{"compound": "FeMo2", "space_group": "P-3m1", "system": "(11-20) surface, 10.9 Å film", "method": "DFT-PBE", "remark": "doubtful: it includes the strain energy of another functional's geometry", "surface formation energy [J/m^2]": 2.53}
{"compound": "hcp palladium (0001) surface", "space_group": "#194", "system": "4.6 Å film", "experiment": "Pd (fcc, Fm-3m): mean surface energy = 2.1 J/m²", "method": "DFT-r2SCAN", "remark": "doubtful: it includes the strain energy of another functional's geometry", "surface formation energy [J/m^2]": 1.38}
{"compound": "orthorhombic Cr₂MoSi₆ (001) surface", "space_group": "#21", "system": "19.3 Å film", "method": "DFT-r2SCAN", "remark": "doubtful: it includes the strain energy of another functional's geometry", "surface formation energy [J/m^2]": 2.01}
{"compound": "tetragonal Li₂Ca (100) surface", "space_group": "#139", "system": "17.1 Å film", "method": "DFT-PBE", "remark": "doubtful: it includes the strain energy of another functional's geometry", "surface formation energy [J/m^2]": 0.51}
{"compound": "orthorhombic Mo₂Nb (100) surface", "space_group": "#69", "system": "8.0 Å film", "method": "DFT-r2SCAN", "remark": "doubtful: it includes the strain energy of another functional's geometry", "surface formation energy [J/m^2]": 3.26}
{"compound": "monoclinic NbTiGeSi₃ (100) surface", "space_group": "#5", "system": "8.4 Å film", "method": "DFT-r2SCAN", "surface formation energy [J/m^2]": 1.87}
{"compound": "monoclinic VNbO₅ (010) surface", "space_group": "#8", "system": "7.5 Å film", "method": "SevenNet-l3i5 (machine-learned potential)", "surface formation energy [J/m^2]": 0.39}
{"compound": "α-NaFeO2-type HfSrN₂ (112̄0) surface", "system": "9.9 Å film", "method": "DFT (LDA)", "surface formation energy [J/m^2]": 1.75}
{"compound": "β-moly disilicide (112̄0) surface", "system": "6.1 Å film", "method": "DFT-PBE", "remark": "doubtful: it includes the strain energy of another functional's geometry", "surface formation energy [J/m^2]": 2.10}
{"compound": "orthorhombic TiGeO₄ (010) surface", "space_group": "#65", "system": "6.4 Å film", "method": "PBE+U", "remark": "doubtful: it includes the strain energy of another functional's geometry", "surface formation energy [J/m^2]": 0.69}
{"compound": "FeSnAs", "space_group": "Pmn21", "system": "(100) surface, 6.0 Å film", "method": "DFT-PBEsol", "remark": "doubtful", "surface formation energy [J/m^2]": 1.27}
{"compound": "tetragonal Co₂RhRu (110) surface", "space_group": "#123", "system": "7.4 Å film", "method": "MACE-MPA-0 (machine-learned potential)", "surface formation energy [J/m^2]": 2.42}
{"compound": "monoclinic Re₄KRbAs₄ (010) surface", "space_group": "#12", "system": "7.9 Å film", "method": "PET-OMat-S (machine-learned potential)", "surface formation energy [J/m^2]": 1.23}
{"compound": "orthorhombic La₂Na₂Sb₂O (100) surface", "space_group": "#44", "system": "4.7 Å film", "method": "DFT-PBE", "surface formation energy [J/m^2]": 0.44}
{"compound": "Zr5CN4", "space_group": "I4/mmm", "system": "(110) surface, 9.2 Å film", "method": "SevenNet-l3i5 (machine-learned potential)", "surface formation energy [J/m^2]": 1.26}
{"compound": "YAlO3", "space_group": "R-3c", "system": "(11-20) surface, 7.9 Å film", "method": "DFT-PBE", "remark": "doubtful: it includes the strain energy of another functional's geometry", "surface formation energy [J/m^2]": 1.25}
{"compound": "RuCuAl4", "space_group": "I422", "system": "(100) surface, 11.9 Å film", "method": "DFT (LDA)", "remark": "doubtful: it includes the strain energy of another functional's geometry", "surface formation energy [J/m^2]": 1.91}
{"compound": "hexagonal Fe₃Mn (112̄0) surface", "space_group": "#187", "system": "6.1 Å film", "method": "MEAM (force field)", "surface formation energy [J/m^2]": 2.16}
{"compound": "fcc platinum (001) surface", "system": "9.9 Å film", "experiment": "Pt (Fm-3m): mean surface energy = 2.28 J/m² (solid at melting point)", "method": "r2SCAN+SOC", "surface formation energy [J/m^2]": 2.10}
{"compound": "AlNbN2", "space_group": "R-3m", "system": "(11-20) surface, 5.7 Å film", "method": "DFT-PBE", "remark": "doubtful: it includes the strain energy of another functional's geometry", "surface formation energy [J/m^2]": 2.72}
{"compound": "GaAl5As6", "space_group": "C2/m", "system": "(100) surface, 20.0 Å film", "method": "SevenNet-0 (machine-learned potential)", "surface formation energy [J/m^2]": 0.22}
{"compound": "α-PbO2-type tin(IV) oxide (001) surface", "space_group": "#60", "system": "7.9 Å film", "method": "DFT (LDA)", "surface formation energy [J/m^2]": 1.86}
{"compound": "orthorhombic Pt₂GeSi (010) surface", "space_group": "#26", "system": "18.3 Å film", "method": "DFT-PBE", "surface formation energy [J/m^2]": 1.58}
{"compound": "BaAsBr", "space_group": "Cc", "system": "(010) surface, 9.8 Å film", "method": "PET-OMat-S (machine-learned potential)", "remark": "doubtful: the cells may differ in a second way, such as a distortion that only some of them made, so their differences needn't come from the stated change", "surface formation energy [J/m^2]": -0.24}
{"compound": "monoclinic Ti₃CN₂ (100) surface", "space_group": "#12", "system": "9.0 Å film", "method": "DFT-PBEsol", "surface formation energy [J/m^2]": 3.57}
{"compound": "cubic metallic rhodium (111) surface", "space_group": "#225", "system": "8.8 Å film", "method": "DFT-r2SCAN", "surface formation energy [J/m^2]": 2.29}
{"compound": "monoclinic TaTiGe₂Si₂ (100) surface", "space_group": "#5", "system": "8.5 Å film", "method": "DFT (LDA)", "remark": "doubtful: it includes the strain energy of another functional's geometry", "surface formation energy [J/m^2]": 1.96}
{"compound": "rhombohedral Sn₄C₃Ge (112̄0) surface", "space_group": "#160", "system": "9.4 Å film", "method": "DFT-r2SCAN", "remark": "doubtful: it includes the strain energy of another functional's geometry", "surface formation energy [J/m^2]": 1.06}
{"compound": "tetragonal sodium tetrathioarsenate (001) surface", "space_group": "#114", "system": "14.4 Å film", "method": "PET-OMat-S+D3(BJ) (machine-learned potential)", "surface formation energy [J/m^2]": 0.46}
{"compound": "trigonal GaBP₂ (112̄0) surface", "space_group": "#156", "system": "7.0 Å film", "method": "DFT-PBEsol", "surface formation energy [J/m^2]": 0.62}
{"compound": "orthorhombic WPSb (010) surface", "space_group": "#36", "system": "12.1 Å film", "method": "DFT-PBEsol", "surface formation energy [J/m^2]": 1.22}
{"compound": "B2 FeCo (110) surface", "system": "4.0 Å film", "method": "PET-OMat-S (machine-learned potential)", "surface formation energy [J/m^2]": 2.28}